Crystal, System, Theory, Largest single-site spin moment (m_max) [μB]
full-Heusler MnCo2Si(110) surface, 7.8 Å film, LDA, 2.996